RuCs2O2Cl4 (space group I4/mmm, no. 139) by PBE -> E_form -1.31 eV atom⁻¹